[r2SCAN+rVV10] chalcopyrite LiInTe2 (space group I-42d): calculated E_gap = 1.9 eV [experiment: band gap = 1.46 eV (chalcopyrite)]
[HSE] layered hexagonal MgMoN2: calculated E_gap = 1.3 eV
[r²SCAN] rhombohedral Rb8AuIn11 (space group R-3c): calculated E_gap = 0.0 eV
[HSE] cubic FeSeS (space group P2_13): calculated E_gap = 1.8 eV